Simulation summary

Crystal; Space group; Functional; Remark; Energy relative to the composition-weighted average of Co₃Cu₃Sn₂ and Co₃Ag₃Sn₂ in their Pmm2 forms [meV per atom]
Co-Cu-Ag-Sn compound Co₃CuAg₂Sn₂; Pmm2; PET-OMat-S (machine-learned potential); doubtful: the cell and its end members may not have kept one structure; 28.26